Simulation summary

According to r2SCAN, tetragonal Mg<sub>3</sub>Ta<sub>2</sub>O<sub>8</sub> in I4<sub>1</sub>/a has an electronic permittivity of 3.79, a lowest optical vibration at Γ of 60 cm⁻¹ and a highest vibration at Γ, with the longitudinal shift of 891 cm⁻¹.

According to HSEsol, tetragonal Ba<sub>2</sub>OTe in P4/nmm has an electronic permittivity of 4.36, a lowest optical vibration at Γ of 17 cm⁻¹ and a highest vibration at Γ, with the longitudinal shift of 347 cm⁻¹.

According to B3LYP, tetragonal Zn<sub>2</sub>SiS<sub>4</sub> in I-4 has an electronic permittivity of 4.99, a lowest optical vibration at Γ of 103 cm⁻¹ and a highest vibration at Γ, with the longitudinal shift of 541 cm⁻¹.

According to PBE0, α-Rh<sub>2</sub>O<sub>3</sub> has an electronic permittivity of 8.46, a lowest optical vibration at Γ of 219 cm⁻¹ and a highest vibration at Γ, with the longitudinal shift of 702 cm⁻¹.

At the r²SCANh level, CaV2O6 in C2/m shows an electronic permittivity of 3.54, a lowest optical vibration at Γ of 117 cm⁻¹ and a highest vibration at Γ, with the longitudinal shift of 1079 cm⁻¹.

According to HSE06, on the structure from r²SCAN+U, Sr2NiWO6 in I4/m has an electronic permittivity of 4.35.

At the PBEsol+U, on the structure from r²SCAN+U level, KCaV2F9 in C2221 shows an electronic permittivity of 2.44.

According to r²SCANh, monoclinic LuTiTaO<sub>6</sub> in P2<sub>1</sub>/c has an electronic permittivity of 4.61, a lowest optical vibration at Γ of 66 cm⁻¹ and a highest vibration at Γ, with the longitudinal shift of 878 cm⁻¹.

According to HSE06+D3, tetragonal Ga<sub>2</sub>SiTe in I-42d has an electronic permittivity of 11.28, a lowest optical vibration at Γ of 61 cm⁻¹ and a highest vibration at Γ, with the longitudinal shift of 433 cm⁻¹.

At the r2SCAN level, monoclinic SrMgB<sub>2</sub>O<sub>5</sub> in P2<sub>1</sub>/c shows an electronic permittivity of 2.76, a lowest optical vibration at Γ of 70 cm⁻¹, a highest vibration at Γ, with the longitudinal shift of 1484 cm⁻¹ and a mean frequency of the polar vibrations of 175 cm⁻¹.

At the r²SCANh level, cubic Ba<sub>2</sub>ZnTeO<sub>6</sub> in Fm-3m shows an electronic permittivity of 4.02, a lowest optical vibration at Γ of 127 cm⁻¹ and a highest vibration at Γ, with the longitudinal shift of 723 cm⁻¹.

At the r²SCANh level, tetragonal LiBO<sub>2</sub> shows an electronic permittivity of 2.77, a lowest optical vibration at Γ of 311 cm⁻¹ and a highest vibration at Γ, with the longitudinal shift of 1231 cm⁻¹.

According to HSEsol, orthorhombic Mg<sub>2</sub>CdSe<sub>3</sub> in Cmc2<sub>1</sub> has an electronic permittivity of 4.78, a lowest optical vibration at Γ of 45 cm⁻¹ and a highest vibration at Γ, with the longitudinal shift of 328 cm⁻¹.

At the r2SCAN level, rhombohedral CdAlAsSe in R3m shows an electronic permittivity of 7.46, a lowest optical vibration at Γ of 52 cm⁻¹, a highest vibration at Γ, with the longitudinal shift of 375 cm⁻¹ and a mean frequency of the polar vibrations of 146 cm⁻¹.

According to HSE06, on the structure from r²SCAN+U, orthorhombic Li<sub>2</sub>NiSiO<sub>4</sub> in Pmn2<sub>1</sub> has an electronic permittivity of 2.94.

According to r2SCAN, beta-NaFeO2-type ZnGeN<sub>2</sub> has an electronic permittivity of 5.52, a lowest optical vibration at Γ of 131 cm⁻¹, a highest vibration at Γ, with the longitudinal shift of 822 cm⁻¹ and a mean frequency of the polar vibrations of 450 cm⁻¹.

According to r²SCANh, BaGe2O5 in P21/c has an electronic permittivity of 3.22, a lowest optical vibration at Γ of 63 cm⁻¹ and a highest vibration at Γ, with the longitudinal shift of 898 cm⁻¹.

At the HSE06, on the structure from r²SCAN+U level, V2SiO4 in Fd-3m shows an electronic permittivity of 4.35.

At the HSE06 level, calcite LuBO3 in R-3c shows an electronic permittivity of 3.10, a lowest optical vibration at Γ of 109 cm⁻¹ and a highest vibration at Γ, with the longitudinal shift of 1399 cm⁻¹.

At the r²SCANh level, monoclinic Rb<sub>2</sub>TiCl<sub>4</sub>F<sub>2</sub> in C2/m shows an electronic permittivity of 2.60, a lowest optical vibration at Γ of 46 cm⁻¹ and a highest vibration at Γ, with the longitudinal shift of 664 cm⁻¹.

At the HSE06 level, monoclinic Ca<sub>3</sub>MoO<sub>6</sub> in P2<sub>1</sub>/c shows an electronic permittivity of 4.06, a lowest optical vibration at Γ of 79 cm⁻¹ and a highest vibration at Γ, with the longitudinal shift of 804 cm⁻¹.

At the r2SCAN level, Li2ZnNb4O12 in P1 shows an electronic permittivity of 5.04, a lowest optical vibration at Γ of 94 cm⁻¹, a highest vibration at Γ, with the longitudinal shift of 902 cm⁻¹, a lowest polar vibration of 94 cm⁻¹ and a static birefringence of 1.56.

According to HSE06, tetragonal Ag<sub>2</sub>HgO<sub>2</sub> in P4<sub>3</sub>2<sub>1</sub>2 has an electronic permittivity of 5.54, a lowest optical vibration at Γ of 30 cm⁻¹ and a highest vibration at Γ, with the longitudinal shift of 665 cm⁻¹.

At the r²SCAN0 level, Ca(IO3)2·H2O in P21/c shows an electronic permittivity of 3.02, a lowest optical vibration at Γ of 38 cm⁻¹ and a highest vibration at Γ, with the longitudinal shift of 3763 cm⁻¹.